DFT results

Nb-Rh-Co compound Nb2RhCo in P4/mmm, No. 123, (110) facet, slab thickness = 4.0 Å by DFT (r2SCAN) -> E_vac − EF 4.15 eV
Zn2Al7 in P-31m, (10-10) surface, 16.9 Å film by r2SCAN+D3(BJ) -> E_vac − EF 4.09 eV
UBN (100) in Cmcm, No. 63, slab thickness = 3.5 Å by DFT (PBEsol) -> E_vac − EF 3.21 eV
ordered ScTe0.5S0.5 (11-20) in R3m, No. 160, slab thickness = 3.8 Å by WC -> E_vac − EF 3.67 eV
Ta-W-Au compound TaWAu in P4/nmm, No. 129, (100) facet, slab thickness = 4.9 Å by r2SCAN+SOC -> E_vac − EF 4.10 eV
zirconium telluride Zr3Te in P4/mmm, No. 123, (110) facet, slab thickness = 5.2 Å by hybrid DFT (HSE06) -> E_vac − EF 3.74 eV
Sc-Nb-Zn compound Sc2NbZn in P4/mmm, No. 123, (110) facet, slab thickness = 6.5 Å by N12 -> E_vac − EF 3.31 eV
Ca-Ni-In compound CaNi2In2 in C2/m, No. 12, (010) facet, slab thickness = 8.0 Å by rev-vdW-DF2 -> E_vac − EF 3.98 eV
cesium rhodium nickel sulfide Cs2Rh2NiS4, (110) slab, ca. 8 Å thick, in the ordered crystal's own setting, outermost S sites occupied by O by hybrid DFT (HSE06) (remark: doubtful) -> E_vac − EF 2.72 eV
ruthenium tungsten oxide RuWO5 in Pmma, No. 51, (110) facet, slab thickness = 6.7 Å by DFT (r2SCAN) (remark: doubtful) -> E_vac − EF 5.45 eV
palladium germanide Pd5Ge in C2/m, No. 12, (110) facet, slab thickness = 4.4 Å by DFT (PBEsol) -> E_vac − EF 5.17 eV
SrNi5P2 in Immm, (010) surface, 12.9 Å film by DFT (PBEsol) -> E_vac − EF 3.69 eV